crystal  symmetry  system  theory  remark  ΔE_sub [eV]
Pd3CuGa2  P4/mmm, No. 123  platinum-for-copper substitution, 1/4 substitution  r2SCAN  -  0.11
Ti2AgCu3  P3m1, No. 156  palladium-for-silver substitution, 1/9 substitution  PET-MAD-S 1.6 (machine-learned potential)  -  -0.85
CuAlSSe  I2_12_12_1, No. 24  tin-for-aluminum substitution, 1/8 substitution  PBEsol  -  2.27
MgLa2Ga2  P4/mbm, No. 127  zinc-for-gallium substitution, 1/12 substitution  PBEsol  -  0.67
Ca2Rh  Fm-3m, No. 225  platinum-for-rhodium substitution, 1/16 substitution  PBEsol  -  -1.54
RbK2Bi  P-6m2, No. 187  sodium-for-potassium substitution (next to 3 Bi and 6 K), 1/12 substitution  r2SCAN+D3(BJ)  -  0.03
HfRh4Zn2Si  P4/mmm, No. 123  antimony-for-silicon substitution, 1/4 substitution  r2SCAN  -  1.47
Y2Ir4CuP3  P-4m2, No. 115  tellurium-for-phosphorus substitution (4-fold site), 1/12 substitution  PBEsol  -  1.67
Ga6AlP2As5  Cm  Zn substituting for Ga (site 6 of 6), 1 in 12  PBEsol  -  0.80
Ta2NbWSe8  Pmm2, No. 25  phosphorus-for-selenium substitution (next to 1 Ta and 2 W), 1/16 substitution  rVV10  -  1.04
orthorhombic Cu2GeSe3  -  arsenic-for-selenium substitution (next to 3 Cu and 1 Ge), 1/15 substitution  optB88-vdW  doubtful: it includes the strain energy of another functional's geometry  0.77
SnSb2Te4  R-3m, No. 166  cadmium-for-antimony substitution, 1/8 substitution  r2SCAN  doubtful: it includes the strain energy of another functional's geometry  -0.50